DFT results

We ran DFT-r2SCAN on Zr substituting for Ti in TiPd2Zn (I4/mmm) (1 in 8) and found that its substitution energy is -0.12 eV.
When CoPt₂ (I4₁/amd, #141) is calculated with DFT-PBEsol, the formation energy is -0.06 eV/atom.
When the BaZnCl₄(001) surface (Pbcn, #60) (10.2 Å thick film) is calculated with DFT-PBEsol, the surface energy is 0.18 J/m2.
When the Au(Fe) defect in Fe₄PtPd (F4̄3m, #216) (3.12% Au-doped) is calculated with DFT-r2SCAN, the density of states within about 0.4 eV of the Fermi level is 0.495 states/eV per atom, the spin polarisation near the Fermi level is -51.31 %, the net spin moment of the cell is 92.95 μB and the largest spin moment on one atom is 2.988 μB.
When the Zn(Zr) defect in Zr₃O (P6₃22, #182) (substitution level 1/18) is calculated with r2SCAN+SOC, the substitution energy is 0.98 eV.
We ran SCAN+rVV10 on CdZn₂O₃ (Cmc2₁, #36) (remark: doubtful: it includes the strain energy of another functional's geometry) and found that its formation energy is -1.50 eV/atom.
When the neutral Inᵢ defect in In₅NP₄ (Cm, #8) (30-atom cell, μi = μi(pure element)) is calculated with optPBE-vdW (remark: doubtful: it includes the strain energy of another functional's geometry), the formation energy is 1.16 eV.
We ran DFT-HSE06 on the YPtNi(101̄0) surface (P6̄2m, #189) (5.9 Å thick film) and found that its calculated band gap is 0.00 eV.
When a (110) film of La5AgZn4 (about 8 Å thick) is calculated with DFT-HSE06, the calculated band gap is 0.00 eV.
We ran DFT (LDA) on the Si(Ge) defect (site 2 of 2) in CdZnGe₂As₄ (I4̄, #82) (substitution level 1/8) (remark: doubtful: it includes the strain energy of another functional's geometry) and found that its substitution energy is -0.18 eV.
When YMn₂Ga₄ (I4/mmm, #139) is calculated with DFT-HSE06, the calculated band gap is 0.00 eV.
We ran DFT-r2SCAN on YSc₅Rh₃Pd₃ (Imm2, #44) and found that its volume is 17.8 Å³/atom.
When the neutral Vac(Cd) defect in KCd₂F₅ (Immm, #71) (32-atom cell, μi = μi(pure element)) is calculated with DFT-PBEsol, the formation energy is 7.31 eV.
We ran DFT-PBEsol on LaRu₂Si₂N (I4/mmm, #139) and found that its formation energy is -0.95 eV/atom.
We ran r2SCAN+rVV10 on FeZn₂ (Cmcm, #63) and found that its calculated band gap is 0.00 eV.
We ran optB88-vdW on the Bi(Sb) defect in In₄GaP₃Sb₂ (F222, #22) (substitution level 1/6) (remark: doubtful: it includes the strain energy of another functional's geometry) and found that its substitution energy is 0.48 eV.